Computed values

cubic TaGe (F-43m, no. 216) / DFT (r2SCAN) / volume per atom: 24.7 A^3/atom
tetragonal GaBP2 (P-4m2, no. 115) / DFT (PBE) / volume per atom: 15.9 A^3/atom